DFT results

Within B2GP-PLYP-D3(BJ)//ωB97X-D3(BJ), the gas-phase dissociative ionization e⁻ + nBuSH → CH2CH2SH + C2H5⁺ + 2 e⁻ (parent molecule: 1-butanethiol) (remark: not checked against measurements) is found to have a thermochemical threshold at 0 K of 11.67 eV.
Within B2GP-PLYP-D3(BJ)//ωB97X-D3(BJ), e + ZnCl(OH) → OH + ZnCl+ + 2e (dissociative ionization, gas phase) (remark: not checked against measurements) is found to have a thermochemical threshold at 0 K of 13.03 eV.
the dissociative attachment process e + MoF$_{3}$Cl → Cl⁻ + MoF$_{3}$ in the gas phase was studied in B2GP-PLYP-D3(BJ)//ωB97X-D3(BJ) (remark: not checked against measurements), where its thermochemical threshold at 0 K equals -0.21 eV.
Within CCSD(T)//ωB97X-D3(BJ), the gas-phase dissociative ionization e⁻ + SeO2 → SeO⁺ + O + 2 e⁻ (remark: not checked against measurements) is found to have a thermochemical threshold at 0 K of 14.08 eV.
Within PBE0-D3(BJ)//ωB97X-D3(BJ), the Br-loss channel forming MoO⁻ in DEA to gaseous MoOBr (remark: not checked against measurements; a ground state's spin is unsure) is found to have a thermochemical threshold at 0 K of 3.14 eV.
the gas-phase dissociative ionization e⁻ + Si(nPr)(OMe) → Si(OMe)⁺ + nPr + 2 e⁻ was studied in ωB97M-V//ωB97X-D3(BJ) (remark: not checked against measurements), where its thermochemical threshold at 0 K equals 9.06 eV.
the gas-phase dissociative ionization e⁻ + RuEt(CO) → RuEt⁺ (rearranged) + CO + 2 e⁻ was studied in r²SCAN-D4//ωB97X-D3(BJ) (remark: not checked against measurements), where its thermochemical threshold at 0 K equals 9.45 eV.
Within ωB97M-V//ωB97X-D3(BJ), the gas-phase dissociative ionization e⁻ + nHexNH2 → CH3CH2CH2CH2CH2 + CH2NH2⁺ + 2 e⁻ (parent molecule: hexylamine) is found to have a thermochemical threshold at 0 K of 9.68 eV.
Within B2GP-PLYP-D3(BJ)//ωB97X-D3(BJ), the gas-phase dissociative ionization e⁻ + In(allyl)Me → InMe + allyl⁺ + 2 e⁻ (remark: not checked against measurements) is found to have a thermochemical threshold at 0 K of 8.49 eV.
Within PBE0-D3(BJ)//ωB97X-D3(BJ), the Br-loss channel forming GeHBr$_{2}$⁻ in DEA to gaseous GeHBr$_{3}$ (remark: not checked against measurements) is found to have a thermochemical threshold at 0 K of 0.22 eV.
ion-pair production in the gas phase (e + Rh(PF$_{3}$)$_{4}$ → Rh(PF$_{3}$)$_{3}$⁺ + PF$_{3}$⁻ + e) was studied in PBE0-D3(BJ)//ωB97X-D3(BJ) (remark: not checked against measurements), where its thermochemical threshold at 0 K equals 8.93 eV.
Within CCSD(T)//ωB97X-D3(BJ), the gas-phase reaction e + PtCl$_{2}$ → PtCl + Cl⁺ + 2e (remark: not checked against measurements) is found to have a thermochemical threshold at 0 K of 16.46 eV.
Within CCSD(T)//ωB97X-D3(BJ), the gas-phase dissociative electron attachment e⁻ + TeCl(NMe2) → Te(NMe2) + Cl⁻ (remark: not checked against measurements) is found to have a thermochemical threshold at 0 K of -0.78 eV.
Within CCSD(T)//ωB97X-D3(BJ), the dissociative attachment process e + CHF$_{3}$ → H⁻ + CF$_{3}$ in the gas phase (remark: not checked against measurements) is found to have a thermochemical threshold at 0 K of 3.82 eV.
Within r²SCAN-D4//ωB97X-D3(BJ), the gas-phase dissociative electron attachment e⁻ + SeCl(OEt) → Se(OEt) + Cl⁻ (remark: not checked against measurements) is found to have a thermochemical threshold at 0 K of -0.88 eV.
dissociative ionization of gas-phase SiH$_{2}$(NH$_{2}$)$_{2}$ by electron impact to give SiH(NH$_{2}$)$_{2}$⁺ + H + 2e⁻ was studied in B2GP-PLYP-D3(BJ)//ωB97X-D3(BJ) (remark: not checked against measurements), where its thermochemical threshold at 0 K equals 9.68 eV.
the H-loss channel forming ZrF$_{3}$⁻ in DEA to gaseous ZrHF$_{3}$ was studied in B2GP-PLYP-D3(BJ)//ωB97X-D3(BJ) (remark: not checked against measurements), where its thermochemical threshold at 0 K equals 2.04 eV.
the gas-phase dissociative electron attachment e⁻ + HfCpH2 → HfH2⁻ + Cp was studied in CCSD(T)//ωB97X-D3(BJ) (remark: not checked against measurements), where its thermochemical threshold at 0 K equals 4.12 eV.
Within B2GP-PLYP-D3(BJ)//ωB97X-D3(BJ), the Cl-loss channel forming SiCl$_{3}$SiHCl⁻ in DEA to gaseous Si$_{2}$HCl$_{5}$ (parent molecule: pentachlorodisilane) (remark: not checked against measurements) is found to have a thermochemical threshold at 0 K of 1.74 eV.
Within r²SCAN-D4//ωB97X-D3(BJ), the polar dissociation of an isolated NF$_{2}$Br molecule to NF$_{2}$⁺ and Br⁻ by electron impact (remark: not checked against measurements) is found to have a thermochemical threshold at 0 K of 9.40 eV.
Within r²SCAN-D4//ωB97X-D3(BJ), the gas-phase dissociative ionization e⁻ + CH2FCH2 → C2H3F + H⁺ + 2 e⁻ (parent molecule: 2-fluoroethyl radical) (remark: not checked against measurements) is found to have a thermochemical threshold at 0 K of 15.15 eV.
Within ωB97M-V//ωB97X-D3(BJ), the gas-phase dissociative electron attachment e⁻ + Nb(NtBu)(NEt2)3 → Nb(NEt2)3⁻ + NtBu (remark: not checked against measurements; the double hybrid and the other functionals disagree) is found to have a thermochemical threshold at 0 K of 5.28 eV.
the F-loss channel forming BiF$_{2}$⁻ in DEA to gaseous BiF$_{3}$ was studied in CCSD(T)//ωB97X-D3(BJ) (remark: not checked against measurements; a ground state's spin is unsure), where its thermochemical threshold at 0 K equals 2.72 eV.
the gas-phase dissociative ionization e⁻ + HNEtMe → NHEt⁺ (rearranged) + CH3 + 2 e⁻ (parent molecule: ethylmethylamine) was studied in r²SCAN-D4//ωB97X-D3(BJ), where its thermochemical threshold at 0 K equals 8.51 eV.
Within r²SCAN-D4//ωB97X-D3(BJ), the gas-phase DEA pathway from Ir(OAc)$_{2}$ to the fragment anion OAc⁻ and its neutral counterpart Ir(OAc) (remark: not checked against measurements; a ground state's spin is unsure) is found to have a thermochemical threshold at 0 K of 2.06 eV.
Within B2GP-PLYP-D3(BJ)//ωB97X-D3(BJ), the gas-phase ion-pair formation e⁻ + TiI → Ti⁺ + I⁻ + e⁻ (remark: not checked against measurements) is found to have a thermochemical threshold at 0 K of 6.83 eV.
the gas-phase dissociative electron attachment e⁻ + AlMe2(O2CH) → AlMe(O2CH) + CH3⁻ was studied in PBE0-D3(BJ)//ωB97X-D3(BJ) (remark: not checked against measurements), where its thermochemical threshold at 0 K equals 3.63 eV.
Within B2GP-PLYP-D3(BJ)//ωB97X-D3(BJ), the gas-phase dissociative ionization e⁻ + ReO2Cl → ReO2 + Cl⁺ + 2 e⁻ (remark: not checked against measurements) is found to have a thermochemical threshold at 0 K of 17.83 eV.
Within B2GP-PLYP-D3(BJ)//ωB97X-D3(BJ), the gas-phase dissociative electron attachment e⁻ + SiH2(NEt2) → SiH2 + NEt2⁻ (remark: not checked against measurements) is found to have a thermochemical threshold at 0 K of 2.35 eV.
the O-loss channel forming Rh(OH)⁻ in DEA to gaseous RhO(OH) was studied in ωB97M-V//ωB97X-D3(BJ) (remark: not checked against measurements; a ground state's spin is unsure; spin-contaminated), where its thermochemical threshold at 0 K equals 2.93 eV.
Within CCSD(T)//ωB97X-D3(BJ), the gas-phase ion-pair formation e⁻ + AlF3(NHMe2) → AlF3⁻ + HNMe2⁺ + e⁻ (remark: not checked against measurements) is found to have a thermochemical threshold at 0 K of 9.31 eV.
the gas-phase dissociative ionization e⁻ + Si2H5(NiPr2) → SiH3SiHN(CH(CH3)2)2 + H⁺ + 2 e⁻ (parent molecule: (diisopropylamino)disilane) was studied in r²SCAN-D4//ωB97X-D3(BJ) (remark: not checked against measurements), where its thermochemical threshold at 0 K equals 17.02 eV.